Simulation summary

At the DFT (r2SCAN) level, a sheet of CdGeBr6 (remark: doubtful) shows a hole effective mass (harmonic mean over directions) of 1.557 m_e.
At the EAM (force field) level, rhombohedral CuNi2Co2 [R-3m] shows a B_0 of 165 GPa.
According to PBEsol+D3, tetragonal Zn6K2O7 [P42/mnm] has a heat of formation of -1.6 eV atom⁻¹.
According to PBE+D3(BJ), monoclinic AlGaO3 [C2/m] (remark: doubtful: it includes the strain energy of another functional's geometry) has a formation energy referenced to the C2/m phases of Ga2O3 and Al2O3 of 22.41 meV/atom.
According to DFT (LDA), orthorhombic NiCoW2 [Pmmm] has a mean atomic volume of 13 Å3/atom.
According to DFT-PBEsol, cubic HgCd3Te4 [P-43m] has a B_0 of 42 GPa.
At the r2SCAN+rVV10 level, the (110) surface of HfTaB2 [P4/mmm] (4.7 Å film) shows a WF of 4.9 eV.
According to DFT-PBE, the point defect Ga_{In} in corundum-type In2O3 (x_Ga = 25%) has a lattice parameter along the a axis of 5.455 Å, a lattice parameter c of 14.45 Å, an avg. dopant–NN distance (6 neighbors) of 2.057 Å and a lattice volume change on a per-atom basis of -6.532 %.
At the AM05 level, the point defect O_{N} in rhombohedral Ti2CN [R-3m] (site fraction 1/7) shows a D(E) averaged from about 0.4 eV below to about 0.4 eV above E_F of 0.318 states/eV per atom.
At the WC level, the (110) surface of Ru2GeSi [P4/mmm] (6.3 Å film) shows a D(E) averaged from about 0.2 eV below to about 0.2 eV above E_F of 0.593 states/eV per atom.
According to rSCAN, trigonal Mo2W2S7Se [P3m1] (remark: doubtful: it includes the strain energy of another functional's geometry) has a heat of formation of -0.9 eV atom⁻¹.
At the DFT (LDA) level, Ga2Al3As5 [Cm] shows a computed largest spacing between adjacent energy levels near the Fermi level of 0.862 eV and a computed occupied-unoccupied gap of 0.862 eV.